- Ra7BaPd2Te2 (space group P3m1), no spin: r2SCAN+rVV10 density 5.78 g/cm^3, cohesive energy (E$_{coh}$) 3.13 eV/atom, electronic DOS g(E$_F$) 0.459 per eV per atom
- LiScO$_2$ (lithium scandate) (space group I4$_1$/amd): r²SCAN density 3.44 g/cm^3, energy above the lowest-energy combination of other phases -68 meV per atom, cohesive energy (E$_{coh}$) 6.06 eV/atom
- B$_8$V$_3$ (space group C2/m): GGA-PBEsol density 4.72 g/cm^3, energy above the lowest-energy combination of other phases 38 meV per atom, electronic DOS g(E$_F$) 0.27 per eV per atom
- Ge$_3$W$_5$ (space group I4/mcm): GGA-PBEsol density 15.57 g/cm^3, energy above the lowest-energy combination of other phases 314 meV per atom, electronic DOS g(E$_F$) 0.78 per eV per atom
- CNb$_2$Pb (space group P6$_3$/mmc): r²SCAN density 10.09 g/cm^3, cohesive energy (E$_{coh}$) 6.18 eV/atom, electronic DOS g(E$_F$) 0.447 per eV per atom
- Al$_3$NO$_6$Sm$_2$ (space group P-42$_1$m): r²SCAN density 5.29 g/cm^3, energy above the lowest-energy combination of other phases 93 meV per atom
- La$_5$Li$_6$Se$_8$ (space group R-3m): r2SCAN+rVV10 density 5.13 g/cm^3, energy above the lowest-energy combination of other phases 15 meV per atom, cohesive energy (E$_{coh}$) 4.61 eV/atom, electronic DOS g(E$_F$) 0.35 per eV per atom
- Fe$_6$Sb$_5$Ta$_4$Ti (space group P1): r²SCAN density 10.77 g/cm^3, energy above the lowest-energy combination of other phases 82 meV per atom, cohesive energy (E$_{coh}$) 4.96 eV/atom
- MgAgAs (space group F-43m): r²SCAN density 5.56 g/cm^3, energy above the lowest-energy combination of other phases 57 meV per atom, cohesive energy (E$_{coh}$) 2.87 eV/atom, electronic DOS g(E$_F$) 0.00 per eV per atom
- Ni$_5$O$_{15}$Sr$_6$ (space group R32): r2SCAN+U density 5.46 g/cm^3, energy above the lowest-energy combination of other phases 9 meV per atom
- Ga$_2$Se$_5$ (space group I4/m): vdW-DF-cx density 5.31 g/cm^3, energy above the lowest-energy combination of other phases 17 meV per atom
- La2O2Te (space group I4/mmm): r2SCAN+rVV10 density 6.57 g/cm^3, energy above the lowest-energy combination of other phases -220 meV per atom, cohesive energy (E$_{coh}$) 6.67 eV/atom